According to PBEsol, a neutral vacancy on the Ge sublattice (site 1 of 2) in GeSi2N4 (space group Pm) (28-atom supercell) (remark: doubtful) has a net spin magnetisation per cell of 3.936 μB. At the PET-OMat-S (machine-learned potential) level, a neutral C interstitial defect in molybdenum mononitride (space group P63/mmc) (32-atom simulation cell, Mo-rich chemical potentials) shows an E_form of 3.04 eV.